Calculated properties

At the binary-encounter-Bethe (BEB) theory on Hartree-Fock orbitals with an ωB97M-V threshold level, gaseous Si(CF3)F2 (name: difluoro(trifluoromethyl)silicon) (remark: this method missed its lab check) shows a peak electron-impact total ionization cross section (TICS) of 8.18 Å².
According to binary-encounter-Bethe (BEB) theory on G0W0 levels//ωB97X-D3(BJ), gaseous PbF3 (name: lead trifluoride) (remark: this method missed its lab check; too low, as an outer core shell is left out) has a peak electron-impact total ionization cross section (TICS) of 7.15 Å².
According to binary-encounter-Bethe (BEB) theory on G0W0 levels//ωB97X-D3(BJ), gaseous Si(OH)(OtBu)2 (name: bis(tert-butoxo)(hydroxo)silicon) (remark: this method missed its lab check) has a peak electron-impact total ionization cross section (TICS) of 31.7 Å².
According to binary-encounter-Bethe (BEB) theory on G0W0 levels//ωB97X-D3(BJ), gaseous MoCl(NCMe)2 (name: bis(acetonitrile)chloromolybdenum) (remark: not checked against measurements) has a peak electron-impact total ionization cross section (TICS) of 22.4 Å² and an electron energy at the peak of the ionisation cross section of 74 eV.
At the binary-encounter-Bethe (BEB) theory on G0W0 levels//ωB97X-D3(BJ) level, gaseous VOF2 (name: difluorooxovanadium) (remark: not checked against measurements) shows a peak electron-impact total ionization cross section (TICS) of 7.11 Å² and an electron energy at the peak of the ionisation cross section of 110 eV.
According to binary-encounter-Bethe (BEB) theory on G0W0 levels//ωB97X-D3(BJ), gaseous GeMeBr (name: bromo(methyl)germanium) (remark: this method missed its lab check) has a peak electron-impact total ionization cross section (TICS) of 11.7 Å².
According to binary-encounter-Bethe (BEB) theory on G0W0 levels//ωB97X-D3(BJ), gaseous SnMeF2 (name: difluoro(methyl)tin) (remark: this method missed its lab check) has a peak electron-impact total ionization cross section (TICS) of 8.92 Å².
At the binary-encounter-Bethe (BEB) theory on G0W0 levels//ωB97X-D3(BJ) level, gaseous PdCl2 (name: palladium dichloride) (remark: not checked against measurements) shows a peak electron-impact total ionization cross section (TICS) of 12.4 Å² and an electron energy at the peak of the ionisation cross section of 74 eV.
At the binary-encounter-Bethe (BEB) theory on G0W0 levels//ωB97X-D3(BJ) level, gaseous AsBr3 (name: arsenic tribromide) (remark: this method missed its lab check) shows a peak electron-impact total ionization cross section (TICS) of 16.8 Å².
According to binary-encounter-Bethe (BEB) theory on Hartree-Fock orbitals with an ωB97M-V threshold, gaseous Mn(OH)(hfac) (name: (hexafluoroacetylacetonato)(hydroxo)manganese) (remark: not checked against measurements) has a peak electron-impact total ionization cross section (TICS) of 19.2 Å² and an electron energy at the peak of the ionisation cross section of 113 eV.
At the binary-encounter-Bethe (BEB) theory on G0W0 levels//ωB97X-D3(BJ) level, gaseous GeOBr (name: bromooxogermanium) (remark: this method missed its lab check) shows a peak electron-impact total ionization cross section (TICS) of 8.96 Å².
At the binary-encounter-Bethe (BEB) theory on Hartree-Fock orbitals with an ωB97M-V threshold level, gaseous GaMe3(C2H4) (name: (ethylene)trimethylgallium) (remark: this method missed its lab check) shows a peak electron-impact total ionization cross section (TICS) of 17.6 Å².